[DD-RSH-CAM with spin-orbit coupling] orthorhombic VMg2BiO6 in No. 63: computed electronic band gap = 5.6 eV